r2SCAN with semicore states gives a Ga atom (bonded to 4 O at 1.84 to 1.91 Å) in amorphous InGaZnO4 of low density (4.75 g/cm³) (defect-free, quenched sample 3) (remark: such values missed their lab check; a learned potential made the glass) a quadrupole coupling C_Q of ⁷¹Ga of 23.2 MHz. LAK on r2SCAN geometries predicts that a Ga atom (bonded to 5 O; 3.48 Å from the defect) at interstitial H (charge -1; as a hydroxyl; nearest metals Zn at 2.4 Å, In at 2.7 Å, In at 2.8 Å, Ga at 2.8 Å and Ga at 3.0 Å) in amorphous 1:3:2 indium-gallium-zinc oxide (remark: such values missed their lab check; a learned potential made the glass; it may ionize in a larger cell; metals trap two of the electrons, and in HSE06 such forms are almost never as stable as charge +1; the sign means little, as η is near 1) has a quadrupole coupling C_Q of ⁷¹Ga of -15.6 MHz. LAK on r2SCAN geometries predicts that a Ga atom (bonded to 5 O; 3.69 Å from the defect) at interstitial H (charge -1; as H on metal; nearest metals Ga at 1.6 Å, Ga at 2.8 Å, Ga at 2.9 Å, Ga at 3.0 Å and Ga at 3.2 Å) in amorphous Ga2O3 (remark: such values missed their lab check; a learned potential made the glass; usually not the lowest form at this charge) has a quadrupole coupling C_Q of ⁷¹Ga of -9.8 MHz.